DFT results

Within r2SCAN+SOC, SnPb3Ge2Si2 [Fmm2] (remark: doubtful: it includes the strain energy of another functional's geometry) is found to have an enthalpy of mixing ΔH_mix from the Pmm2 end members Sn2GeSi and Pb2GeSi of 24.06 meV/atom.